Computed values

cadmium mercury zinc sulfide (Cd₂HgZn₂S₅) (R3m), (11-20) slab, 6.0 Å film | r2SCAN | mean NN distance: 2.382 Å | slab thickness between the outermost nuclei: 4.592 Å | shortest interatomic distance: 2.247 Å
InAl2Sb3 (Imm2), (100) surface, 6.7 Å film | r2SCAN | mean NN distance: 2.693 Å | slab thickness between the outermost nuclei: 5.113 Å | shortest interatomic distance: 2.647 Å
indium oxide (In₂O₃) (C2/m), (100) slab, 17.4 Å film | PBEsol | mean NN distance: 2.090 Å | slab thickness between the outermost nuclei: 16.09 Å | shortest interatomic distance: 2.048 Å
Ti, thin (0001)-oriented layer, about 12 Å thick, with In for the outermost Ti | PBEsol | mean NN distance: 2.836 Å | out-of-plane distance between the outermost atoms: 9.566 Å | nearest-neighbour distance from a substitution site to the rest of the slab: 3.048 Å
ordered In₀.₈Al₀.₂Sb (R3m), (11-20) slab, 6.8 Å film | PBEsol | mean NN distance: 2.777 Å | slab thickness between the outermost nuclei: 5.203 Å | shortest interatomic distance: 2.648 Å
ordered Ga₀.₂₅Al₀.₇₅N (P3m1), (11-20) slab, 4.7 Å film | PBEsol | mean NN distance: 1.835 Å | slab thickness between the outermost nuclei: 3.262 Å | shortest interatomic distance: 1.792 Å
3R-MoS₂, 2D sheet, 5 layers | PBE+D3(BJ) | mean NN distance: 2.399 Å | out-of-plane distance between the outermost atoms: 27.18 Å | mean interlayer d-spacing: 6.013 Å
magnesium zinc oxide (MgZn₂O₃) (P3m1), (11-20) slab, 9.6 Å film | LDA | mean NN distance: 1.904 Å | slab thickness between the outermost nuclei: 7.997 Å | shortest interatomic distance: 1.830 Å
Ga3AlN4 (Cm), (010) surface, 4.8 Å film | PBE | mean NN distance: 1.868 Å | slab thickness between the outermost nuclei: 3.311 Å | shortest interatomic distance: 1.806 Å
GeSiO₃, 2D sheet | PBEsol | mean NN distance: 1.825 Å | out-of-plane distance between the outermost atoms: 4.047 Å | unit-cell edge length a: 4.659 Å | mean nearest-neighbour (NN) distance of silicon for a coordination number of 6: 1.787 Å
BiSb₃Se₃Te₃ (Pm), 2D sheet, 3 layers | PBE+D3(BJ) | mean NN distance: 2.932 Å | out-of-plane distance between the outermost atoms: 26.84 Å | mean interlayer d-spacing: 9.760 Å
In3PAsSb (Imm2), (010) surface, 4.4 Å film | r2SCAN | mean NN distance: 2.579 Å | slab thickness between the outermost nuclei: 4.359 Å | shortest interatomic distance: 2.480 Å
bct In, (001) slab, 6.9 Å film | PBE (remark: doubtful) | mean NN distance: 3.321 Å
Ir-Rh compound Ir₃Rh (I4/mmm), (100) slab, 7.6 Å film | PBEsol | mean NN distance: 2.628 Å | slab thickness between the outermost nuclei: 5.656 Å | shortest interatomic distance: 2.625 Å
rutile GeO2 (P42/mnm), (101) surface, 12.1 Å film | r2SCAN | mean NN distance: 1.819 Å | slab thickness between the outermost nuclei: 11.41 Å | shortest interatomic distance: 1.747 Å
CoPdGeSi (P21), (001) surface, 9.4 Å film | PBEsol | mean NN distance: 2.348 Å | slab thickness between the outermost nuclei: 8.585 Å | shortest interatomic distance: 2.296 Å
indium gallium zinc oxide (InGaZnO₄) (R3m), (11-20) slab, 6.7 Å film | PBE | mean NN distance: 1.959 Å | slab thickness between the outermost nuclei: 5.298 Å | shortest interatomic distance: 1.867 Å
ordered In₀.₂₅Ga₀.₇₅As (Cm), (010) slab, 10.4 Å film | PBE | mean NN distance: 2.495 Å | slab thickness between the outermost nuclei: 8.971 Å | shortest interatomic distance: 2.435 Å
NbReSi (P-62m), (10-10) surface, 11.9 Å film | PBE | mean NN distance: 2.525 Å | slab thickness between the outermost nuclei: 10.29 Å | shortest interatomic distance: 2.369 Å
PtSeTe (P3m1), (11-20) slab, 9.8 Å film | PBE | mean NN distance: 2.530 Å | slab thickness between the outermost nuclei: 8.054 Å | shortest interatomic distance: 2.435 Å
Ti-Mo-Al compound Ti₂MoAl (Fm-3m), (110) slab, 8.9 Å film | PBEsol | mean NN distance: 2.647 Å | slab thickness between the outermost nuclei: 6.668 Å | shortest interatomic distance: 2.551 Å
niobium tungsten carbide (NbW₃C₄) (Imm2), (100) slab, 7.4 Å film | PBE | mean NN distance: 2.121 Å | slab thickness between the outermost nuclei: 5.900 Å | shortest interatomic distance: 2.016 Å
tantalum vanadium oxide (TaVO₅) (P2₁/m), (010) slab, 7.4 Å film | PBEsol | mean NN distance: 1.775 Å | slab thickness between the outermost nuclei: 6.296 Å | shortest interatomic distance: 1.613 Å
strontium arsenide (Sr₃As₄) (Fdd2), (010) slab, 8.9 Å film | PBEsol | mean NN distance: 2.753 Å | slab thickness between the outermost nuclei: 7.274 Å | shortest interatomic distance: 2.470 Å
Si₃AsP₂, 2D sheet | PBE | mean NN distance: 2.307 Å | out-of-plane distance between the outermost atoms: 4.838 Å | unit-cell edge length a: 3.590 Å | cell length b: 20.80 Å | mean nearest-neighbour (NN) distance of phosphorus for a coordination number of 3: 2.296 Å | mean nearest-neighbour (NN) distance of arsenic for a coordination number of 3: 2.394 Å
TaNbAsP (Imm2), (100) slab, 6.7 Å film | PBEsol | mean NN distance: 2.472 Å | slab thickness between the outermost nuclei: 5.326 Å | shortest interatomic distance: 2.370 Å
rocksalt ScSb, (001) slab, 5.9 Å film | PBE | mean NN distance: 2.915 Å | slab thickness between the outermost nuclei: 3.319 Å | shortest interatomic distance: 2.915 Å
niobium oxide (Nb₂O₅) (Pmmn), (010) slab, 19.3 Å film | PBEsol | mean NN distance: 1.844 Å | slab thickness between the outermost nuclei: 17.34 Å | shortest interatomic distance: 1.760 Å
PbTiCl₃I₃ (P3), 2D sheet, 2 layers | PBE+D3(BJ) | mean NN distance: 2.596 Å | out-of-plane distance between the outermost atoms: 9.204 Å | mean interlayer d-spacing: 6.188 Å
B2 RhAl (Pm-3m), (110) surface, 12.7 Å film | PBE | mean NN distance: 2.560 Å | slab thickness between the outermost nuclei: 10.80 Å | shortest interatomic distance: 2.508 Å
Nb4CoSi (P4/mcc), (101) surface, 7.7 Å film | PBEsol | mean NN distance: 2.509 Å | slab thickness between the outermost nuclei: 6.177 Å | shortest interatomic distance: 2.385 Å
hafnium vanadium selenide (HfVSe₄) (P2/m), 2D sheet, 2 layers | PBE+D3(BJ) | mean NN distance: 2.553 Å | out-of-plane distance between the outermost atoms: 9.239 Å | mean interlayer d-spacing: 5.987 Å